DFT results

compound; space group; functional; result
Ca3FeO4; #8; r²SCAN; "density 3.91 g/cm³; energy above competing phases 108 meV/atom; cohesive energy 5.46 eV/atom"
SmPt2Ge(201) slab; #62; LDA; work function 4.2 eV